formula; symmetry; case; method; remark; result
gaseous ZnMe(O2CH); -; name: (formato)(methyl)zinc; G0W0@ωB97X-D3(BJ)//ωB97X-D3(BJ); not checked against measurements; "binding energy of occupied level 8, counted from the highest, with levels of like energy grouped 16.5 eV; binding energy of occupied level 9, counted from the highest, with levels of like energy grouped 17.4 eV; binding energy of occupied level 10, counted from the highest, with levels of like energy grouped 17.4 eV; binding energy of occupied level 11, counted from the highest, with levels of like energy grouped 17.7 eV; binding energy of occupied level 12, counted from the highest, with levels of like energy grouped 17.7 eV; binding energy of occupied level 13, counted from the highest, with levels of like energy grouped 20.5 eV"
AlI3* → AlI2* + I* on Cl-precovered, Al-terminated Al3Ta(110) (8.6 Cl/nm²); -; slab cell with a surface area of 1.4 nm²; r2SCAN+rVV10//rev-vdW-DF2; "the same calculation in rev-vdW-DF2 missed its lab check on clean surfaces' barriers; the surface itself rearranges; the layer rearranges into a lower form than its reference; the layer has a lower arrangement that the search missed; counts from the reactant's rearranged layer; may include a further rebuilding of the surface"; E_TS − E_IS, with the adsorbed reactant as initial state 1.41 eV
NH-precovered Rh(211) (7.9 NH per nm²) with adsorbed Rh(CH2CHCH2)3; -; slab cell with a surface area of 1.78 nm²; rev-vdW-DF2; an adsorbed state may be short-lived; "shortest Rh_ads–Rh_surf distance 2.60 Å; smallest bond length between C of the adsorbate and Rh of the surface 2.07 Å; longest intra-adsorbate Rh-C bond length 2.19 Å; max. C-C bond length (adsorbate) 1.48 Å"
amorphous oxide with a metal composition of In:Ga:Zn = 10:1:1; -; "O atom (bonded to 4 In; 2.74 Å from the defect) at an O vacancy (charge 0; the missing O was bonded to 4 In; nearest metals In at 1.7 Å, In at 2.0 Å, In at 2.5 Å, In at 2.9 Å and Zn at 3.7 Å)"; r²SCAN; "such values missed their lab check; a learned potential made the glass"; "¹⁷O QCC (C_Q) 3.53 MHz; EFG tensor asymmetry 0.54"
GeSe2 glass; -; reaction Ge-Se + HBr → Ge-Br + H-Se of one molecule with one Ge-Se bond, at the saddle point for breaking a typical 2.36 Å bond between the Ge under attack (4 Se neighbors) and the leaving Se (2 Ge neighbors, bond angle 102°); r2SCAN+rVV10; a learned potential made the glass; "net Bader charge of the germanium atom under attack 0.95 e; q_Bader(leaving Se) -0.26 e; net Bader charge on the reacting molecule's Br -0.51 e; q_Bader(transferred H) 0.13 e"
vanadium aluminum carbide; P6_3/mmc, No. 194; Cl interstitial defect (Cl_i), ground-state configuration, Cl adjacent to 3 Al and 2 V, for HCl reacting to give dissolved Cl and free H2; PBEsol on rescaled r2SCAN geometries; not checked against measurements; "solution energy without ZPE correction 3.92 eV; ZPE-corrected solution energy (ZPE from r2SCAN) 3.93 eV"
wurtzite gallium nitride; -; In–Mn complex (InGa–MnGa), charge +1, spin 3/2, about C1 symmetry, nucleus: Mn with 4 N at 1.86 to 1.93 Å, part of the defect and with the most spin; DD-PBE0 on HSE06 geometries; -; integrated spin magnetization in the atom's Voronoi volume 2.981 electrons
reaction SiIOCH3* → SiOCH3* + I* on Si-terminated ZrSi2(021) (axes c < a < b); -; -; rev-vdW-DF2; -; "d(Si–I) at the transition state for the bond being cleaved 3.04 Å; magnitude of the imaginary vibrational wavenumber at the saddle point, slab kept rigid 46 cm-1; net QTAIM charge on the adsorbate in the transition state -0.46 e; ZPVE correction to the forward barrier height -0.01 eV"
SiO2/Si0.5Ge0.5(001) strained to Si; -; Si dangling bond (backed by two Si and one Ge, a centre of the Pb family) near the interface, 0.9 Å into the Si0.5Ge0.5 from interface 1, total charge 0, reaction: Si-F + H2O → Si-OH + HF; r2SCAN+rVV10 + transition-state theory with a kT/h prefactor; "one path at one site in one model; the reactants have a lower arrangement; not checked against measurements"; "log10 of the forward rate constant (s⁻¹) from the ZPE-corrected barrier at 125 °C 2.8; log10 of the forward rate constant (s⁻¹) from the ZPE-corrected barrier at 400 °C 7.2"
the gas-phase protolysis MoO2F2 + (CH3)3CNH2 → MoO2((CH3)3CNH)F + HF; -; -; r2SCAN-D4//ωB97X-D3(BJ); "the same calculation in ωB97M-V missed its lab check on activation energies; the saddle lies below the separated products"; enthalpy of the singlet transition state relative to the separated reactants at 298 K 12.7 kJ mol⁻¹
La-doped ferroelectric HfO2 (Pca21, 12.5% cation substitution, 3.12% of O sites vacant for charge compensation) with dopants filling adjacent (001) cation planes one after another; -; no applied stress, Hf28La4O62 supercell, polarity inversion in 32 f.u. via the lowest-energy unconstrained route found; r2SCAN+rVV10; the polar phase is strongly distorted; "volume per cation at the transition state 34.72 Å³; calculated band gap (at the transition state) 3.68 eV"
clean Si(001)-(2×1) apart from the reaction site; -; reaction F* + H* → HF(g) (recombinative desorption) at facing atoms of two dimer rows (Si-F and Ge-H), in-plane supercell area 2.36 nm²; r2SCAN+rVV10; a bare dimer is flat rather than buckled in some state; zero-point energy correction to the activation energy -0.09 eV